At the DFT (PBEsol) level, HfAl2Si [Cmcm] shows an energy of formation of -0.4 eV/atom.
At the rev-vdW-DF2 level, monoclinic Mo6WCo [C2/m] (remark: not the ground state; doubtful: it includes the strain energy of another functional's geometry) shows an energy of formation of 0.1 eV/atom.